DFT results

ScB2N3(1 1 0) in C2/m, 7.6 Å film
functional: DFT (PBEsol)
electron affinity (EA): 2.85 eV

CsYHgSe3(1 1 0) in Cmcm, 12.2 Å film
functional: DFT (PBEsol)
electron affinity (EA): 3.27 eV

B1 ScN(0 0 1), 6.8 Å film
functional: DFT (PBE)
electron affinity (EA): 3.33 eV

Hg5Se2Te3(1 0 0) in C2, 10.3 Å film
functional: DFT (PBE)
remark: doubtful: the cells may differ in a second way, such as a distortion that only some of them made, so their differences needn't come from the stated change
electron affinity (EA): 4.29 eV